{"formula": "VMnIr2", "sg": "P4/mmm", "xc": "DFT (r2SCAN)", "remark": "doubtful", "net spin moment [μ_B/atom]": 0.5}
{"formula": "Hg2Pb3S4Se", "sg": "I-4m2", "xc": "LAK", "remark": "doubtful: it includes the strain energy of another functional's geometry", "formation energy per atom [eV atom⁻¹]": -0.3}